Relaxed structures from a DFT study of P on C's site at the C core of the Frank partial of vacancy type in SiC (P63mc)

They can include metastable forms and reference structures, such as a clean host or a free molecule. Learned potentials proposed many of the starting structures, and made any amorphous part.

The defect in the dipole's cell (C359PSi360, charge +1), relaxed in r2SCAN:
720
Lattice="15.9459 -19.0004 0.0069 16.0182 19.0004 0.1043 0 0 12.3107" pbc="T T T"
C 15.935 -9.073 0.031
Si 19.473 -8.433 0.049
C 21.252 -8.996 0.051
C 14.199 -6.489 0.051
C 19.482 -6.547 0.072
Si 15.986 -5.93 0.069
Si 21.237 -5.866 0.074
C 16.036 -4.06 0.105
C 21.256 -4 0.094
C 10.717 -3.711 0.069
Si 17.801 -3.438 0.11
Si 12.563 -3.341 0.105
C 8.982 2.866 0.116
Si 21.25 3.989 0.147
C 10.687 5.604 0.114
Si 7.113 5.75 0.064
C 16.011 5.929 0.123
C 21.275 5.85 0.107
Si 12.46 6.376 0.118
Si 17.771 6.569 0.116
C 7.124 7.653 0.063
C 12.467 8.252 0.096
C 17.767 8.462 0.091
Si 10.659 8.681 0.086
Si 15.991 9.077 0.091
C 10.662 10.561 0.065
C 17.882 -1.566 0.15
C 12.719 -1.517 0.19
Si 11.02 -0.876 0.244
Si 16.145 -0.937 0.161
Si 21.363 -0.915 0.151
C 16.136 0.928 0.193
Si 14.403 1.549 0.207
Si 19.545 1.55 0.222
C 14.297 3.408 0.161
C 19.494 3.421 0.156
Si 10.741 3.751 0.152
Si 16.037 4.056 0.152
C 11.084 0.915 0.299
C 21.28 0.915 0.304
Si 9.282 1.051 0.39
C 25.257 0.461 1.345
C 8.008 -3.374 1.449
C 2.622 -2.9 1.447
Si 4.445 -2.311 1.434
C 4.449 -0.342 1.372
Si 0.772 0.327 1.427
Si 6.235 0.353 1.398
C 16.772 -16.75 1.47
C 18.61 -14.195 1.52
C 13.229 -14.037 1.5
Si 15.025 -13.485 1.513
Si 20.396 -13.508 1.549
C 15.039 -11.568 1.542
C 9.73 -11.099 1.519
Si 13.284 -10.822 1.536
C 7.945 -8.391 1.504
Si 11.516 -8.151 1.54
C 6.162 -5.688 1.482
Si 7.977 -5.273 1.485
Si 24.231 -1.105 1.538
C 30.884 -0.306 1.537
Si 27.181 0.532 1.478
C 6.314 2.322 1.506
Si 2.647 2.887 1.474
C 20.398 -11.584 1.573
Si 18.603 -10.992 1.561
C 18.597 -9.095 1.581
C 13.266 -8.93 1.555
C 23.924 -8.749 1.6
Si 16.83 -8.456 1.577
Si 22.118 -8.305 1.595
C 16.846 -6.568 1.604
C 22.119 -6.438 1.61
C 11.523 -6.267 1.559
Si 18.613 -5.937 1.614
Si 13.345 -5.835 1.593
Si 23.866 -5.712 1.6
C 18.65 -4.064 1.642
C 13.405 -3.986 1.64
C 23.846 -3.892 1.597
Si 20.401 -3.405 1.642
Si 9.83 -3.027 1.613
Si 25.498 -2.978 1.592
C 29.107 -2.934 1.566
C 27.362 2.521 1.562
Si 29.181 3.028 1.575
Si 8.036 3.316 1.638
Si 23.877 3.8 1.577
C 8.022 5.217 1.617
C 23.931 5.647 1.589
Si 25.752 6.002 1.602
Si 9.776 6.099 1.646
Si 20.415 6.506 1.644
C 9.795 7.98 1.627
Si 7.98 8.375 1.604
C 15.123 8.422 1.634
C 20.416 8.389 1.623
Si 23.993 8.718 1.61
Si 13.329 8.941 1.631
Si 18.653 9.073 1.627
C 13.318 10.84 1.608
C 18.638 10.972 1.609
Si 11.51 11.297 1.601
Si 22.198 11.4 1.606
Si 16.855 11.631 1.605
C 11.495 13.212 1.589
C 16.837 13.555 1.584
Si 13.214 14.087 1.581
Si 18.631 14.169 1.58
Si 14.965 16.755 1.555
Si 15.192 -3.42 1.651
C 15.292 -1.556 1.7
C 20.497 -1.545 1.683
Si 13.57 -0.917 1.728
Si 18.74 -0.938 1.694
Si 16.968 1.561 1.731
C 11.683 3.321 1.704
C 16.899 3.438 1.695
C 22.093 3.359 1.69
Si 13.416 3.991 1.695
Si 18.644 4.054 1.691
C 13.372 5.841 1.662
C 18.641 5.931 1.658
Si 15.127 6.536 1.658
C 9.952 -1.191 1.797
C 13.587 0.925 1.759
C 18.703 0.927 1.751
Si 11.854 1.509 1.814
Si 22.17 1.514 1.881
C 8.767 -0.072 2.027
C 7.285 -0.548 2.62
Si 24.477 1.275 2.83
Si 7.174 -2.515 2.918
Si 3.523 0.316 2.941
C 14.034 -16.691 3.005
Si 15.862 -16.094 3.015
C 15.907 -14.17 3.047
Si 12.378 -13.297 3.044
Si 8.85 -7.863 3.047
C 8.839 -5.966 3.032
Si 5.31 -4.956 3.013
C 5.342 -3.003 2.975
C 1.697 -0.322 2.962
C 28.055 -0.27 3.039
C 3.568 2.247 3.007
Si 5.376 2.943 3.049
Si 17.704 -13.55 3.063
C 17.714 -11.633 3.093
C 12.382 -11.384 3.071
Si 15.939 -10.967 3.087
Si 21.261 -10.881 3.121
Si 10.636 -10.572 3.061
C 15.935 -9.073 3.109
C 21.252 -8.995 3.129
C 10.602 -8.68 3.073
Si 14.179 -8.367 3.102
Si 19.473 -8.433 3.126
Si 24.798 -8.041 3.14
C 14.199 -6.489 3.129
C 19.483 -6.546 3.149
C 24.8 -6.171 3.138
Si 15.986 -5.93 3.147
Si 10.668 -5.579 3.099
Si 26.521 -5.27 3.134
C 10.714 -3.713 3.148
Si 22.994 -3.317 3.135
C 26.494 -3.34 3.128
Si 28.155 -2.334 3.1
C 23.159 -1.421 3.109
Si 29.95 0.357 3.073
C 24.696 3.093 3.095
Si 26.54 3.325 3.111
C 5.371 4.887 3.085
C 26.599 5.248 3.136
Si 7.112 5.752 3.145
Si 23.073 6.328 3.14
C 7.124 7.655 3.141
C 23.075 8.203 3.148
C 10.662 10.561 3.142
C 21.301 10.843 3.148
C 15.973 10.981 3.148
Si 14.172 11.551 3.143
Si 19.535 11.582 3.143
C 14.145 13.493 3.123
C 19.526 13.506 3.121
Si 15.924 14.187 3.12
C 15.898 16.117 3.097
Si 17.716 16.751 3.089
Si 21.237 -5.866 3.152
C 16.036 -4.061 3.183
C 21.256 -4 3.172
Si 17.801 -3.438 3.188
Si 12.557 -3.34 3.182
C 17.883 -1.566 3.228
Si 16.146 -0.936 3.24
Si 21.364 -0.915 3.228
C 8.986 2.861 3.195
C 14.298 3.409 3.238
C 19.495 3.421 3.234
Si 10.737 3.747 3.229
Si 21.25 3.989 3.225
Si 16.037 4.057 3.23
C 10.687 5.603 3.192
C 16.011 5.929 3.201
C 21.275 5.85 3.185
Si 12.459 6.375 3.196
Si 17.771 6.57 3.194
C 12.467 8.252 3.174
C 17.767 8.462 3.17
Si 10.659 8.681 3.163
Si 21.32 8.951 3.159
Si 15.991 9.077 3.169
C 12.698 -1.514 3.262
Si 10.988 -0.876 3.311
C 16.137 0.929 3.271
Si 14.405 1.55 3.285
Si 19.546 1.55 3.3
C 11.047 0.913 3.364
C 21.281 0.915 3.382
Si 9.229 1.022 3.466
Si 6.342 0.249 4.324
C 4.482 -0.351 4.428
C 25.257 0.461 4.422
C 16.77 -16.749 4.549
Si 7.972 -5.229 4.546
C 8 -3.316 4.49
C 2.623 -2.899 4.524
Si 4.449 -2.304 4.503
Si 0.768 0.328 4.507
C 18.608 -14.193 4.599
C 13.228 -14.036 4.578
Si 15.025 -13.485 4.59
Si 20.394 -13.504 4.628
C 15.039 -11.568 4.62
C 9.729 -11.099 4.597
Si 18.603 -10.99 4.639
Si 13.283 -10.822 4.614
C 13.266 -8.93 4.633
C 7.944 -8.39 4.583
Si 11.516 -8.149 4.618
C 11.524 -6.267 4.637
C 6.166 -5.675 4.557
C 29.107 -2.934 4.644
Si 24.231 -1.105 4.616
C 30.881 -0.305 4.616
Si 27.18 0.532 4.556
C 6.338 2.296 4.561
C 27.361 2.522 4.64
Si 2.645 2.888 4.552
Si 14.964 16.755 4.633
C 20.396 -11.581 4.652
C 18.597 -9.094 4.659
C 23.924 -8.748 4.678
Si 16.829 -8.455 4.655
Si 22.118 -8.304 4.673
C 16.847 -6.567 4.682
C 22.119 -6.437 4.688
Si 18.613 -5.937 4.691
Si 13.345 -5.834 4.67
Si 23.866 -5.711 4.678
C 18.651 -4.065 4.72
C 13.403 -3.984 4.716
C 23.846 -3.892 4.675
Si 15.19 -3.419 4.727
Si 20.401 -3.405 4.719
Si 9.822 -3.013 4.689
Si 25.498 -2.978 4.669
Si 29.18 3.028 4.652
Si 8.037 3.312 4.708
Si 23.877 3.8 4.655
C 8.025 5.218 4.694
C 23.931 5.647 4.667
C 13.372 5.84 4.739
C 18.641 5.931 4.736
Si 25.752 6.003 4.679
Si 9.776 6.099 4.722
Si 15.127 6.536 4.735
Si 20.415 6.507 4.722
C 9.795 7.98 4.705
Si 7.981 8.376 4.682
C 15.122 8.422 4.712
C 20.416 8.39 4.701
Si 23.992 8.719 4.689
Si 13.329 8.941 4.708
Si 18.654 9.075 4.704
C 13.318 10.84 4.685
C 18.64 10.976 4.686
Si 11.509 11.297 4.679
Si 22.202 11.411 4.682
Si 16.856 11.632 4.682
C 11.495 13.212 4.667
C 16.839 13.556 4.662
Si 13.214 14.087 4.659
Si 18.635 14.173 4.656
C 15.285 -1.555 4.774
C 20.498 -1.545 4.761
Si 13.56 -0.916 4.798
Si 18.741 -0.938 4.771
C 13.576 0.926 4.829
C 18.705 0.927 4.828
Si 16.971 1.562 4.808
C 11.682 3.319 4.778
C 16.9 3.438 4.772
C 22.093 3.359 4.768
Si 13.415 3.99 4.771
Si 18.645 4.055 4.768
C 9.954 -1.181 4.878
Si 11.837 1.505 4.878
Si 22.17 1.514 4.96
C 8.771 -0.066 5.114
C 7.288 -0.554 5.681
Si 24.477 1.275 5.908
C 5.345 -2.999 6.05
Si 7.181 -2.509 5.983
C 1.706 -0.321 6.033
Si 3.548 0.314 5.997
C 14.032 -16.69 6.082
Si 15.859 -16.093 6.091
C 15.906 -14.169 6.124
Si 17.702 -13.548 6.139
Si 12.378 -13.296 6.122
C 12.381 -11.383 6.149
Si 10.636 -10.57 6.139
C 10.6 -8.677 6.15
Si 8.848 -7.852 6.12
C 8.835 -5.949 6.1
Si 5.311 -4.949 6.088
C 28.053 -0.27 6.117
C 3.575 2.244 6.078
Si 5.39 2.923 6.104
C 17.712 -11.632 6.171
Si 15.938 -10.966 6.165
Si 21.261 -10.879 6.198
C 15.935 -9.072 6.186
C 21.252 -8.994 6.207
Si 14.179 -8.366 6.179
Si 19.473 -8.432 6.204
Si 24.798 -8.041 6.218
C 14.2 -6.489 6.206
C 19.482 -6.546 6.227
C 24.8 -6.171 6.216
Si 15.986 -5.93 6.223
Si 21.237 -5.865 6.23
Si 10.666 -5.573 6.174
Si 26.52 -5.27 6.212
C 21.256 -4 6.25
C 10.713 -3.707 6.224
Si 22.994 -3.317 6.213
C 26.493 -3.34 6.206
Si 28.154 -2.334 6.178
C 23.159 -1.421 6.187
Si 29.947 0.357 6.15
C 24.696 3.093 6.172
Si 26.54 3.326 6.189
C 5.374 4.88 6.156
C 26.599 5.248 6.214
Si 7.112 5.751 6.219
Si 23.073 6.328 6.218
C 7.124 7.655 6.218
C 23.075 8.202 6.225
C 17.768 8.463 6.247
Si 10.659 8.681 6.241
Si 21.32 8.954 6.235
Si 15.991 9.078 6.246
C 10.662 10.561 6.22
C 21.303 10.847 6.223
C 15.973 10.981 6.225
Si 14.173 11.551 6.22
Si 19.537 11.585 6.22
C 14.146 13.493 6.201
C 19.528 13.508 6.199
Si 15.925 14.187 6.196
C 15.899 16.118 6.175
Si 17.719 16.752 6.164
C 16.037 -4.06 6.259
Si 17.801 -3.438 6.265
Si 12.556 -3.337 6.258
C 17.883 -1.566 6.303
C 12.699 -1.512 6.339
Si 16.146 -0.936 6.312
Si 21.364 -0.915 6.306
C 16.137 0.929 6.344
C 8.99 2.865 6.27
C 14.299 3.41 6.314
C 19.494 3.421 6.312
Si 10.739 3.748 6.304
Si 21.25 3.989 6.302
Si 16.037 4.057 6.306
C 10.688 5.604 6.269
C 16.011 5.93 6.278
C 21.275 5.85 6.262
Si 12.459 6.375 6.273
Si 17.771 6.57 6.271
C 12.467 8.252 6.251
Si 10.99 -0.871 6.386
C 11.053 0.918 6.441
Si 14.405 1.551 6.355
Si 19.546 1.55 6.378
C 21.281 0.915 6.46
Si 9.234 1.028 6.539
Si 6.344 0.241 7.345
C 4.481 -0.351 7.499
C 25.256 0.461 7.5
C 16.77 -16.749 7.623
C 6.167 -5.673 7.635
Si 7.973 -5.227 7.62
C 8.002 -3.314 7.568
C 2.624 -2.899 7.601
Si 4.45 -2.304 7.573
Si 0.766 0.328 7.576
Si 27.18 0.532 7.634
C 6.34 2.297 7.63
Si 2.645 2.888 7.62
C 18.608 -14.193 7.673
C 13.228 -14.036 7.656
Si 15.025 -13.485 7.668
Si 20.393 -13.503 7.697
C 15.039 -11.568 7.698
C 20.396 -11.58 7.727
C 9.729 -11.098 7.674
Si 18.602 -10.99 7.716
Si 13.283 -10.822 7.692
C 18.597 -9.093 7.736
C 13.266 -8.93 7.71
Si 16.829 -8.455 7.732
C 7.944 -8.389 7.657
Si 11.516 -8.149 7.694
C 11.524 -6.266 7.712
Si 13.345 -5.834 7.746
Si 25.498 -2.978 7.747
C 29.107 -2.934 7.722
Si 24.23 -1.105 7.694
C 30.88 -0.305 7.69
C 27.361 2.521 7.718
Si 29.18 3.028 7.73
Si 23.877 3.8 7.733
C 23.931 5.647 7.744
C 11.495 13.212 7.744
C 16.84 13.556 7.739
Si 13.214 14.087 7.736
Si 18.635 14.173 7.733
Si 14.964 16.755 7.709
C 23.924 -8.748 7.755
Si 22.118 -8.304 7.751
C 16.846 -6.567 7.759
C 22.119 -6.437 7.766
Si 18.612 -5.936 7.769
Si 23.866 -5.711 7.756
C 18.651 -4.064 7.797
C 13.405 -3.985 7.791
C 23.846 -3.891 7.753
Si 15.192 -3.419 7.803
Si 20.401 -3.405 7.797
Si 9.824 -3.009 7.765
C 15.293 -1.556 7.848
C 20.497 -1.545 7.838
Si 18.739 -0.938 7.848
Si 8.038 3.315 7.779
C 16.898 3.438 7.85
C 22.093 3.359 7.846
Si 13.418 3.992 7.848
Si 18.644 4.055 7.846
C 8.025 5.219 7.771
C 13.373 5.842 7.816
C 18.641 5.931 7.813
Si 25.752 6.003 7.757
Si 9.777 6.099 7.799
Si 15.128 6.537 7.813
Si 20.415 6.507 7.799
C 9.796 7.98 7.782
Si 7.981 8.376 7.759
C 15.123 8.422 7.789
C 20.416 8.39 7.777
Si 23.993 8.72 7.764
Si 13.329 8.941 7.786
Si 18.654 9.076 7.781
C 13.318 10.84 7.763
C 18.64 10.976 7.763
Si 11.509 11.297 7.756
Si 22.202 11.412 7.759
Si 16.856 11.632 7.76
Si 13.572 -0.916 7.869
C 13.588 0.926 7.901
C 18.703 0.927 7.906
Si 11.856 1.512 7.943
Si 16.967 1.561 7.884
C 11.686 3.323 7.853
C 9.957 -1.176 7.957
Si 22.17 1.514 8.038
C 8.771 -0.054 8.184
C 7.282 -0.546 8.723
Si 24.477 1.275 8.986
C 5.346 -3 9.127
Si 7.177 -2.511 9.055
C 1.692 -0.323 9.103
Si 3.517 0.314 9.055
C 3.569 2.247 9.149
C 14.034 -16.691 9.16
Si 15.862 -16.094 9.168
C 15.907 -14.17 9.202
Si 17.704 -13.549 9.216
Si 12.378 -13.296 9.199
C 17.714 -11.633 9.248
C 12.382 -11.383 9.226
Si 15.939 -10.967 9.242
Si 10.636 -10.571 9.216
C 10.602 -8.679 9.227
Si 8.851 -7.859 9.194
C 8.841 -5.96 9.17
Si 10.67 -5.576 9.249
Si 5.312 -4.954 9.165
C 28.055 -0.27 9.195
Si 29.95 0.357 9.228
Si 5.376 2.949 9.159
C 5.37 4.89 9.227
Si 17.716 16.75 9.239
Si 21.261 -10.88 9.275
C 15.935 -9.072 9.264
C 21.251 -8.995 9.284
Si 14.179 -8.366 9.257
Si 19.472 -8.432 9.282
Si 24.798 -8.041 9.295
C 14.199 -6.488 9.283
C 19.482 -6.546 9.305
C 24.8 -6.171 9.294
Si 15.986 -5.93 9.301
Si 21.237 -5.865 9.308
Si 26.52 -5.27 9.29
C 16.036 -4.06 9.337
C 21.256 -4 9.327
C 10.718 -3.709 9.298
Si 17.801 -3.438 9.343
Si 12.563 -3.34 9.333
Si 22.993 -3.317 9.291
C 26.493 -3.34 9.283
Si 28.155 -2.334 9.256
C 23.159 -1.421 9.265
C 8.996 2.871 9.346
C 24.696 3.093 9.25
Si 26.54 3.325 9.267
C 26.599 5.248 9.291
C 10.69 5.605 9.346
Si 7.113 5.753 9.294
C 21.275 5.85 9.34
Si 23.073 6.328 9.295
Si 17.771 6.57 9.348
C 7.124 7.656 9.296
C 23.076 8.203 9.302
C 12.468 8.253 9.329
C 17.767 8.462 9.324
Si 10.659 8.681 9.318
Si 21.32 8.952 9.312
Si 15.991 9.077 9.324
C 10.662 10.561 9.298
C 21.303 10.845 9.299
C 15.973 10.981 9.302
Si 14.172 11.551 9.297
Si 19.536 11.583 9.298
C 14.145 13.493 9.278
C 19.528 13.507 9.277
Si 15.924 14.186 9.273
C 15.898 16.117 9.252
C 17.882 -1.566 9.382
C 12.722 -1.516 9.409
Si 11.026 -0.87 9.445
Si 16.145 -0.936 9.391
Si 21.363 -0.915 9.384
C 16.136 0.929 9.424
Si 14.403 1.549 9.435
C 14.297 3.409 9.393
C 19.494 3.421 9.389
Si 10.746 3.752 9.381
Si 21.25 3.989 9.38
Si 16.037 4.056 9.385
C 16.011 5.929 9.356
Si 12.461 6.376 9.35
C 11.085 0.92 9.502
C 21.28 0.915 9.537
Si 19.544 1.55 9.455
Si 9.283 1.051 9.581
Si 6.213 0.355 10.276
C 8.017 -3.352 10.639
Si 4.446 -2.313 10.646
C 4.438 -0.348 10.56
C 25.257 0.461 10.578
C 16.772 -16.75 10.702
C 13.229 -14.036 10.733
Si 15.025 -13.485 10.746
C 7.946 -8.39 10.735
C 6.167 -5.682 10.712
Si 7.983 -5.261 10.689
C 2.623 -2.901 10.679
Si 0.771 0.327 10.657
Si 27.181 0.532 10.711
C 6.319 2.326 10.69
Si 2.647 2.887 10.699
C 18.61 -14.195 10.752
Si 20.395 -13.508 10.778
C 15.039 -11.568 10.775
C 20.397 -11.584 10.806
C 9.73 -11.099 10.752
Si 18.603 -10.992 10.794
Si 13.284 -10.822 10.769
C 18.597 -9.095 10.814
C 13.266 -8.93 10.788
C 23.924 -8.748 10.833
Si 16.829 -8.455 10.81
Si 22.118 -8.305 10.828
Si 11.516 -8.15 10.772
C 16.846 -6.567 10.837
C 22.119 -6.438 10.843
C 11.523 -6.266 10.79
Si 18.612 -5.937 10.847
Si 13.345 -5.834 10.825
Si 23.866 -5.711 10.833
C 23.846 -3.892 10.83
Si 9.841 -3.015 10.84
Si 25.498 -2.978 10.825
C 29.107 -2.934 10.799
Si 24.23 -1.105 10.771
C 30.884 -0.305 10.77
C 27.362 2.521 10.795
Si 29.181 3.028 10.808
Si 23.877 3.8 10.81
C 8.023 5.218 10.847
C 23.931 5.647 10.822
Si 25.752 6.003 10.834
Si 7.981 8.375 10.837
Si 23.993 8.719 10.842
C 13.318 10.84 10.841
C 18.638 10.972 10.838
Si 11.51 11.297 10.834
Si 22.201 11.404 10.836
Si 16.855 11.631 10.837
C 11.495 13.212 10.822
C 16.837 13.555 10.816
Si 13.214 14.087 10.814
Si 18.631 14.169 10.809
Si 14.965 16.755 10.788
C 18.65 -4.064 10.875
C 13.405 -3.985 10.871
Si 15.192 -3.42 10.882
Si 20.401 -3.405 10.875
C 15.292 -1.556 10.93
C 20.497 -1.545 10.916
Si 18.739 -0.938 10.926
Si 8.039 3.317 10.853
C 11.682 3.319 10.936
C 16.898 3.437 10.928
C 22.092 3.359 10.923
Si 13.417 3.99 10.928
Si 18.644 4.054 10.923
C 13.372 5.84 10.895
C 18.641 5.93 10.891
Si 9.777 6.099 10.876
Si 15.127 6.536 10.891
Si 20.415 6.506 10.876
C 9.795 7.98 10.86
C 15.123 8.422 10.867
C 20.416 8.389 10.855
Si 13.329 8.941 10.864
Si 18.653 9.073 10.858
C 10.033 -1.179 11.02
Si 13.57 -0.918 10.954
C 13.585 0.923 10.986
C 18.703 0.926 10.984
Si 11.853 1.507 11.031
Si 16.967 1.561 10.963
Si 22.169 1.514 11.115
C 8.938 -0.016 11.186
P 7.321 -0.53 11.871
Si 24.477 1.275 12.064
C 14.034 -16.691 12.237
Si 15.862 -16.094 12.247
Si 5.291 -4.99 12.245
C 5.321 -3.038 12.21
Si 7.173 -2.761 12.185
C 1.706 -0.322 12.188
Si 3.536 0.321 12.156
C 3.571 2.246 12.233
C 15.908 -14.17 12.28
Si 17.704 -13.55 12.295
Si 12.378 -13.297 12.277
C 17.714 -11.634 12.326
C 12.382 -11.384 12.304
Si 15.939 -10.967 12.32
Si 10.637 -10.572 12.294
C 10.602 -8.68 12.305
Si 14.179 -8.367 12.334
Si 8.851 -7.862 12.276
C 8.839 -5.961 12.258
Si 10.669 -5.579 12.33
Si 28.155 -2.334 12.333
C 23.159 -1.421 12.343
C 28.055 -0.27 12.273
Si 29.95 0.357 12.306
Si 5.377 2.929 12.259
C 24.697 3.093 12.328
Si 26.54 3.325 12.345
C 5.375 4.877 12.311
C 15.899 16.118 12.33
Si 17.719 16.751 12.32
Si 21.262 -10.881 12.354
Si 24.798 -8.041 12.373
C 24.8 -6.171 12.371
Si 26.521 -5.27 12.367
Si 22.993 -3.317 12.369
C 26.494 -3.34 12.361
C 26.599 5.248 12.369
Si 23.073 6.328 12.373
C 23.076 8.203 12.38
Si 21.319 8.95 12.39
C 21.301 10.842 12.377
C 15.973 10.981 12.38
Si 14.173 11.551 12.375
Si 19.53 11.573 12.376
C 14.145 13.493 12.356
C 19.513 13.493 12.354
Si 15.924 14.187 12.352
